SnSiGe2O8 in P-1 (-0.5% biaxial strain in the (001) plane) was studied in GW (G0W0@PBE), where its calculated band gap equals 4.0 eV.
Within PW91, a two-dimensional (2D) nanosheet of GeSSe (uniaxial strain εyy = +2.4%, y in-plane and ⊥ shortest lattice vector) (remark: doubtful) is found to have a workfunction of 5.6 eV.
orthorhombic Co3NiSi8 in Cmmm, #65 (at p = 8 GPa) was studied in PW91, where its N(E) within ~0.4 eV of EF equals 0.264 states/eV per atom.
Within GGA-PBEsol, tetragonal La6ZnInC2 in P4/mmm, #123 is found to have a mean atomic volume of 27 Å3/atom.
Within r²SCAN, trigonal Zn4SSe2Te in P3m1, #156 (+2.4% equibiaxial strain in (0001)) is found to have a cell parameter a of 4.129 Å, a unit cell dimension c of 13.08 Å, a ρ of 4.980 g/cm3, a mean nearest-neighbour (NN) spacing of 2.452 Å, a shortest center-to-vertex distance in the Se coordination polyhedron of 2.463 Å and a longest center-to-vertex distance in the Se coordination polyhedron of 2.503 Å.
orthorhombic AlGaO3 in Pnma, #62 (fixed ScGaO3 cell) was studied in r²SCAN, where its average electron effective mass equals 0.26 m_e.
Within GGA-PBE, a two-dimensional (2D) nanosheet of VTe2 is found to have a magnetization M of 0.3 Bohr magnetons per atom.
orthorhombic Zn5SSe2Te2 in Imm2, #44 (under uniaxial strain of -0.8% in the [100] direction) was studied in GGA-PBEsol, where its mean atomic volume equals 24 Å3/atom.
Within r²SCAN+D3(BJ), monoclinic ordered MoSe0.75S1.25 in Cm, #8 (-1.2% equibiaxial strain in (100)) is found to have a mean atomic volume of 19 Å3/atom.
rhombohedral ordered Zr0.4Ti0.6N in R-3m, #166 (under uniaxial strain of +1% in the [1-100] direction) was studied in GGA-PBE, where its calculated band gap equals 0.0 eV.
tetragonal TiMoPt3Co3 in P-4m2, #115 (fixed TiMoRu3Co3 cell) was studied in LDA, where its N(E) within ~0.2 eV of EF equals 0.906 states/eV per atom and its largest local magnetic moment (spin contribution) equals 0.001 μB.
Within LDA, trigonal ScInAl2N4 in P3m1, #156 is found to have a mean atomic volume of 12 Å3/atom.